First-principles data

compound & symmetry & theory & result \\
\hline
Cs$_2$H$_3$O$_8$PSe & P2$_1$/c, no. 14 & r2SCAN + SOC & spin splitting of the valence band 0.00 meV; valence-band linear Rashba/Dresselhaus spin-splitting coefficient 0.00 eV Å; conduction-band spin splitting Δ$_c$ 0.00 meV; linear spin-splitting coefficient of the conduction band 0.00 eV Å \\
CsKPo & Pnma & r2SCAN+rVV10 & calculated VBM–CBM gap 2.0 eV \\
ZrTe4 & P4/mcc & r2SCAN+rVV10 & mean atoms-in-molecules (AIM) basin volume for Zr 14.7 Å3; mean atoms-in-molecules (AIM) basin volume for Te 35.6 Å3 \\
CaGe$_3$Ta & P6$_3$/mmc, no. 194 & r2SCAN & interband ε$_2$ at 0.5 eV 20; interband ε$_2$ at 0.75 eV 29; interband ε$_2$ at 1 eV 30; interband ε$_2$ at 1.25 eV 20; interband ε$_2$ at 1.5 eV 23; interband ε$_2$ at 2 eV 21 \\
CaMgTl$_2$ & Fm-3m, no. 225 & r2SCAN & wavelength of the reflectance dip 420 nm; reflectivity at the dip 39 % \\
BaIn$_3$Mg$_2$ & P6$_3$/mmc, no. 194 & r2SCAN & ħω_p (intraband, unscreened) 4.46 eV; minimum Drude plasma frequency over polarization directions 3.55 eV; lowest-energy plasmon 10.33 eV; plasmonic quality factor −ε$_1$/ε$_2$ at 633 nm 0.85; solar absorptivity of the opaque material 28 %; visible light transmittance of a 10 nm film 28 % \\
Ga$_{12}$NiY$_4$ & Im-3m, no. 229 & r2SCAN & real part of the dielectric function at 633 nm -6.1; ε″(633 nm) 34 \\
Sc8Mo & I4/mmm & r2SCAN & ΔH$_f$ 0.1 eV per atom \\
AsP$_2$Pd$_7$ & I4/mmm, no. 139 & r2SCAN & shortest Pd–P bond length 2.36 Å; shortest Pd–As bond length 2.79 Å \\
Cl$_6$RuV & P31m, no. 157 & r2SCAN+U+rVV10 & cell volume per atom 23 A^3/atom \\
YbMnF7 & P21 & HSE06 & calculated smallest direct gap 4.76 eV \\
H$_5$NiRb$_3$ & P4/mbm, no. 127 & r2SCAN & mean atoms-in-molecules (AIM) basin volume for Rb 29.0 Å3; mean atoms-in-molecules (AIM) basin volume for Ni 20.7 Å3; mean atoms-in-molecules (AIM) basin volume for H 12.7 Å3 \\
Al$_2$HfLaNi$_4$ & P-6m2, no. 187 & r2SCAN & ρλ product along the least favorable axis 37.9 ×10⁻¹⁶ Ω m² \\
AsFeO$_4$ & Pmn2$_1$, no. 31 & r2SCAN+U & shortest As–O bond length 1.65 Å; shortest Fe–O bond length 1.96 Å \\
Pd$_5$Pt$_5$Rh$_2$ & C2/m, no. 12 & r2SCAN & cell volume per atom 15 A^3/atom \\
Cu$_2$GeSTe$_3$Zn & Cm, no. 8 & GW (G0W0@HSE06) & quasiparticle renormalization factor Z at the VBM 0.76; quasiparticle renormalization factor Z at the CBM 0.78 \\
Sr3Ta2VO9 & P-3m1 & r2SCAN+U & magnitude of the V spin magnetic moment with spin-orbit coupling 1.96 Bohr magnetons \\
La$_3$PS$_2$ & P-3m1, no. 164 & r2SCAN+rVV10 & avg. Im ε$_{inter}$ for λ from 800 to 2500 nm 1.6 \\
Br$_4$Sn & P2$_1$/c, no. 14 & r2SCAN+rVV10 & number of 5s electrons per tin atom in filled states 1.2; DOS-weighted average of E − E$_{VBM}$ over occupied Sn 5s states -7.53 eV; number of 5p electrons per tin atom in filled states 1.8; number of 4p electrons per bromine atom in filled states 5.3; DOS-weighted average of E − E$_{VBM}$ over occupied Br 4p states -1.21 eV \\
Ti4GaAsN2 & P-6m2 & r2SCAN & cell volume per atom 13 A^3/atom \\
Br$_6$CdFe$_2$I$_2$ & P-3, no. 147 & r2SCAN+U+rVV10 & number of 4p electrons per bromine atom in filled states 5.5; DOS-weighted average of E − E$_{VBM}$ over occupied Br 4p states -2.38 eV \\
Co$_5$IrMn$_6$ & Immm, no. 71 & r2SCAN & calculated VBM–CBM gap 0.0 eV \\
CuIrZn$_2$ & Cmmm, no. 65 & r2SCAN & ρλ product along the least favorable axis 18.6 ×10⁻¹⁶ Ω m² \\
Ru$_3$Ta & I4/mmm, no. 139 & r2SCAN & cell volume per atom 15 A^3/atom \\
Ca3Cu2Ge4 & C2/m & r2SCAN & mean net atomic charge of Ca from Bader analysis 1.37 e; mean net atomic charge of Cu from Bader analysis -0.28 e; mean net atomic charge of Ge from Bader analysis -0.88 e \\
GaNaO$_6$Se$_2$ & Pnma, no. 62 & r2SCAN & number of 4s electrons per gallium atom in filled states 0.5; DOS-weighted average of E − E$_{VBM}$ over occupied Ga 4s states -6.91 eV; number of 4p electrons per gallium atom in filled states 0.8; DOS-weighted average of E − E$_{VBM}$ over occupied Ga 4p states -4.82 eV; number of 4p electrons per selenium atom in filled states 2.1; DOS-weighted average of E − E$_{VBM}$ over occupied Se 4p states -4.87 eV \\
Nb$_{12}$RuSn$_3$ & Pmmm, no. 47 & r2SCAN & ħω_p 2.29 eV; √⟨v_F²⟩ 2.18 ×10⁵ m/s; ρ·λ 22.5 ×10⁻¹⁶ Ω m²; lowest free-carrier plasma energy 2.12 eV; plasma frequency along the direction where it is highest 2.39 eV; ρλ product along the best axis 20.8 ×10⁻¹⁶ Ω m² \\
Cu$_4$NaO$_{12}$Te$_2$Tl$_3$ & C2/m, no. 12 & r2SCAN & ∂E$_g$/∂p 3.8 meV/GPa; calculated volumetric deformation potential of the energy gap -0.24 eV; calculated volume deformation potential of the minimum direct band gap -0.37 eV; d ln μ/d ln V of the magnetic moment μ -0.01; bulk modulus B 63.9 GPa \\
In$_5$TaZr$_6$ & Cmmm, no. 65 & r2SCAN & reflectivity for light of wavelength 450 nm 50 %; reflectivity for light of wavelength 550 nm 52 %; reflectivity for light of wavelength 633 nm 52 %; reflectivity for light of wavelength 650 nm 52 % \\
hexagonal Y3MnInS7 & P63 & r2SCAN & effective mass of conduction electrons within the a–b plane 4.5 m0; electron effective mass along [001] 1.1 m0 \\
PtSe & P4$_2$/m, no. 84 & r2SCAN & elastic modulus c$_{16}$ -16.6 GPa \\
BiBr$_6$CsIn$_2$ & R3, no. 146 & r2SCAN+rVV10 & electron DOS mass m$_{de}$ 3.6 m0; 300 K effective density of conduction-band states N$_C$ 1.7e+20 cm⁻³; E$_{CB2}$ − E$_{CB1}$ 0.04 eV; m$_h$ 0.76 m0; m*$_{DOS}$,h 0.75 m0; valence band effective density of states N$_v$ at room temperature 1.6e+19 cm⁻³ \\